First-principles data

According to r2SCAN ΔSCF, an In atom (neighbours O at 2.10, 2.16, 2.17, 2.19 and 2.63 Å; H at 1.77 Å; nearest metal Zn at 3.24 Å; 1.77 Å from the defect) at interstitial H (charge -1; as H on metal; nearest metals In at 1.8 Å, Zn at 1.9 Å, In at 2.8 Å, Zn at 2.9 Å and In at 2.9 Å) in amorphous InZnO_x (In/Zn = 5/1) (remark: not checked against measurements; a learned potential made the glass; usually not the lowest form at this charge; without the cell's charged background, about 0.2 eV higher per unit of positive charge) has an In 3d core-level binding energy shift relative to the In average in the defect-free film of -0.36 eV.